amorphous oxide of Ga and Zn in the atomic ratio 2:1, O atom (bonded to 2 Ga and 1 Zn at 1.80 to 1.97 Å), non-defective cell, melt-quench realization 4 by r2SCAN (remark: such values missed their lab check; a learned potential made the glass) -> ¹⁷O C_Q 5.23 MHz, ηQ 0.41
amorphous oxide of In and Ga in the atomic ratio 2:1, O atom (bonded to 3 In and 1 Ga at 2.09 to 2.29 Å), non-defective cell, melt-quench realization 4 by HSE06 on r²SCAN geometries (remark: such values missed their lab check; a learned potential made the glass) -> ¹⁷O C_Q 2.89 MHz